First-principles data

* BaSiP₂ (I-42d, no. 122): r²SCAN density ρ 3.82 g/cm³, cohesive energy (E_coh) 4.21 eV per atom
* ThBeP₂ (I-42d, no. 122): r2SCAN+rVV10 density ρ 6.69 g/cm³, decomposition energy (negative if stable) 218 meV/atom, cohesive energy (E_coh) 5.21 eV per atom, density of states at the Fermi energy 0.24 per eV per atom
* Li₃OCl (Pm-3m, no. 221): r2SCAN+rVV10 density ρ 2.13 g/cm³, decomposition energy (negative if stable) 24 meV/atom, cohesive energy (E_coh) 3.83 eV per atom
* ZrPtGa (Pnma, no. 62): r²SCAN density ρ 11.43 g/cm³, decomposition energy (negative if stable) 79 meV/atom, cohesive energy (E_coh) 5.74 eV per atom, density of states at the Fermi energy 0.77 per eV per atom
* ZrRuP (Pnma, no. 62): r²SCAN density ρ 8.10 g/cm³, decomposition energy (negative if stable) -140 meV/atom, cohesive energy (E_coh) 6.34 eV per atom, density of states at the Fermi energy 0.60 per eV per atom
* RbYCu₂Sb₂ (P-3m1, no. 164): r²SCAN density ρ 5.64 g/cm³, decomposition energy (negative if stable) -1 meV/atom, cohesive energy (E_coh) 3.62 eV per atom, density of states at the Fermi energy 0.18 per eV per atom
* Tl₂MgBr₄ (I4/mmm, no. 139): r²SCAN density ρ 5.46 g/cm³, decomposition energy (negative if stable) 36 meV/atom
* MnClF (P3m1, no. 156): r2SCAN+rVV10 density ρ 3.61 g/cm³, cohesive energy (E_coh) 4.08 eV per atom
* ZrTi₄Te₄ (I4/m, no. 87): r²SCAN density ρ 6.55 g/cm³, decomposition energy (negative if stable) 25 meV/atom, cohesive energy (E_coh) 4.50 eV per atom, density of states at the Fermi energy 0.72 per eV per atom
* CaRu₂B₂ (Fddd, no. 70): r²SCAN density ρ 6.06 g/cm³, decomposition energy (negative if stable) 18 meV/atom, cohesive energy (E_coh) 5.81 eV per atom, density of states at the Fermi energy 0.51 per eV per atom
* CsTl₃Cl₄ (I4mm, no. 107): r2SCAN+rVV10 density ρ 6.23 g/cm³, cohesive energy (E_coh) 3.11 eV per atom
* MgAs₂O₆ (C2/c, no. 15): PBEsol density ρ 3.86 g/cm³
* Lu₂Hf (C2/m, no. 12): r²SCAN density ρ 11.11 g/cm³, decomposition energy (negative if stable) 60 meV/atom, cohesive energy (E_coh) 4.95 eV per atom, density of states at the Fermi energy 0.84 per eV per atom
* La₂Ru₂Rh (Cmce, no. 64): r2SCAN+rVV10 density ρ 8.96 g/cm³, decomposition energy (negative if stable) 118 meV/atom, cohesive energy (E_coh) 5.82 eV per atom, density of states at the Fermi energy 0.82 per eV per atom
* CaGaI₃ (Cmcm, no. 63): r2SCAN+rVV10 density ρ 4.42 g/cm³, cohesive energy (E_coh) 3.12 eV per atom
* LaZrPtH (P4/nmm, no. 129): r²SCAN density ρ 8.82 g/cm³, cohesive energy (E_coh) 5.21 eV per atom, density of states at the Fermi energy 0.796 per eV per atom
* AgAuS₂ (P2₁/c, no. 14): r²SCAN density ρ 7.48 g/cm³, decomposition energy (negative if stable) 24 meV/atom, cohesive energy (E_coh) 3.15 eV per atom
* double perovskite Ca₂GaTaO₆: r²SCAN density ρ 6.18 g/cm³, decomposition energy (negative if stable) -18 meV/atom, cohesive energy (E_coh) 6.25 eV per atom
* LaO(OH) (Pnma, no. 62): r2SCAN+rVV10 density ρ 5.46 g/cm³, decomposition energy (negative if stable) 30 meV/atom, cohesive energy (E_coh) 5.86 eV per atom; vs experiment: LaO(OH) (monoclinic, P21/m): density 5360 kg/m³
* Ca₂TeCl₂ (P-3m1, no. 164): r2SCAN+rVV10 density ρ 3.35 g/cm³, decomposition energy (negative if stable) 31 meV/atom, cohesive energy (E_coh) 4.34 eV per atom
* BaPtZn (P4/nmm, no. 129): r²SCAN density ρ 8.74 g/cm³, cohesive energy (E_coh) 3.76 eV per atom, density of states at the Fermi energy 0.282 per eV per atom
* Th2PaSbO5 (P4/nmm): r2SCAN+rVV10 density ρ 10.27 g/cm³, decomposition energy (negative if stable) 8 meV/atom, cohesive energy (E_coh) 7.64 eV per atom, density of states at the Fermi energy 0.12 per eV per atom
* ThNI (R-3m): r2SCAN+rVV10 density ρ 7.83 g/cm³, decomposition energy (negative if stable) 100 meV/atom, cohesive energy (E_coh) 6.16 eV per atom
* L12 Pd₃Ag: r²SCAN density ρ 11.48 g/cm³, decomposition energy (negative if stable) 10 meV/atom, cohesive energy (E_coh) 3.82 eV per atom, density of states at the Fermi energy 0.96 per eV per atom
* ReO(PO₄) (P4/n, no. 85), non-spin-polarized: r²SCAN density ρ 6.37 g/cm³, cohesive energy (E_coh) 5.50 eV per atom, density of states at the Fermi energy 0.727 per eV per atom
* AgZnF₅ (P-1, no. 2): r2SCAN+rVV10 density ρ 4.83 g/cm³, decomposition energy (negative if stable) 14 meV/atom, cohesive energy (E_coh) 3.12 eV per atom
* Hf₃NbC₂N₂ (R-3m, no. 166): r²SCAN density ρ 12.01 g/cm³, decomposition energy (negative if stable) 9 meV/atom, cohesive energy (E_coh) 7.71 eV per atom, density of states at the Fermi energy 0.28 per eV per atom
* delafossite AgCoO₂ (R-3m, no. 166): r2SCAN+rVV10 density ρ 7.67 g/cm³, decomposition energy (negative if stable) -106 meV/atom, cohesive energy (E_coh) 4.50 eV per atom
* V₃Cu₁₁Sb₂ (P4mm, no. 99): LDA density ρ 9.15 g/cm³, density of states at the Fermi energy 0.36 per eV per atom
* LaTaO₂F₄ (P2₁/m, no. 11): r2SCAN+rVV10 density ρ 6.44 g/cm³, decomposition energy (negative if stable) 54 meV/atom, cohesive energy (E_coh) 6.59 eV per atom
* TaVO₅ (P4/nmm, no. 129): PBEsol density ρ 5.63 g/cm³
* MgAuGa (P-62m, no. 189): r²SCAN density ρ 9.11 g/cm³, decomposition energy (negative if stable) -34 meV/atom, cohesive energy (E_coh) 3.10 eV per atom, density of states at the Fermi energy 0.27 per eV per atom